Calculated properties

compound & space group & theory & remark & result \\
\hline
P2/c InTaO4(110) grown on R-3 MnTiO3(10-14) & - & r2SCAN+rVV10 & - & work of interfacial separation 1.75 J m⁻²; shortest interfacial contact distance 2.01 Å; interface dipole potential step ΔV 0.378 eV \\
P-3m1 Ta2C(01-11)/Amm2 BaTiO3(010) interface & - & r2SCAN+rVV10 with HSE06 band edges & this method failed a lab check: a barrier's change between two metals on one substrate & n-type SBH 0.0954 eV; p-type SBH 3.42 eV \\
Ta5Sb4 & I4/m & r2SCAN & - & B0 111 GPa \\
Pm-3m KZnF3(100) grown on F-43m GaSb(100) & - & r2SCAN+rVV10 & - & work of interfacial separation 0.575 J m⁻²; shortest interfacial contact distance 1.97 Å; interface dipole potential step ΔV -0.387 eV \\